DFT results

Co substituting for Te (site 2 of 5) in Ga7Te10 (R32) (1 in 20) was studied in BEEF-vdW, where its calculated width of the largest electronic gap close to E_F equals 0.470 eV and its calculated energy gap between occupied and unoccupied states equals 0.470 eV.
Within r²SCAN, a substitutional Au impurity at the Ag site (11-fold site) in La2Ag3Cu2 (C2/m, no. 12) (1 out of 12) is found to have a substitution energy of -0.87 eV.
Within vdW-DF, the (110) half-Heusler ZrNiGe surface (4.1 Å thick) (remark: doubtful: it includes the strain energy of another functional's geometry) is found to have a surface energy σ of 1.87 J/m².
Within r²SCAN, In2PAs (Pmn21) is found to have a unit-cell parameter a of 4.249 Å, a b-axis length of 17.07 Å and a c lattice constant of 5.976 Å.
NpAu2Si2 (I4/mmm, no. 139) was studied in HSE, where its DOS within ~0.4 eV of E_F equals 0.203 states/eV per atom, its spin polarization near E_F equals 3.17 % and its largest single-site spin moment (m_max) equals 3.792 Bohr magnetons.
A neutral Sb vacancy (site 3 of 3) in AgSn2Sb3 (Cc) (36-atom cell) was studied in HISS, where its DOS within ~0.4 eV of E_F equals 0.155 states/eV per atom.
Within r²SCAN, the (100) surface of LaRhNiAl2 (P4/nmm) (6.4 Å film) (remark: doubtful) is found to have a DOS within ~0.2 eV of E_F of 0.710 states/eV per atom.
Within GGA-PBEsol, a neutral Ru vacancy in RuFeIr4 (Pmmm, no. 47) (36-site supercell) is found to have a DOS within ~0.4 eV of E_F of 1.056 states/eV per atom, a spin polarization near E_F of -2.47 %, a M_tot per cell of 11.5 Bohr magnetons and a largest single-site spin moment (m_max) of 2.254 Bohr magnetons.
Within DFT-LDA, a substitutional Pt impurity at the Pd site (site 1 of 3) in Pd4NiCuSn2 (Pmmm, no. 47) (12.5% Pt doping) is found to have a DOS within ~0.4 eV of E_F of 0.399 states/eV per atom.
Zr4AsN2S (P-6m2, no. 187) was studied in OFR2, where its DOS within ~0.2 eV of E_F equals 0.391 states/eV per atom.
A slab cut parallel to the (100) plane of Co3Si (approximately 8 Å thick, with Rh on the outermost Co sites) was studied in HSE12s, where its calculated bandgap energy equals 0.00 eV.
A substitutional Tl impurity at the Pb site (site 1 of 2) in Pb3O4 (Pbam, no. 55) (8.33% Tl doping) was studied in HSE, where its calculated width of the largest electronic gap close to E_F equals 1.559 eV and its calculated energy gap between occupied and unoccupied states equals 0.000 eV. Experiment gives undoped Pb3O4 (red lead, P42/mbc) a band gap of 2.25 eV.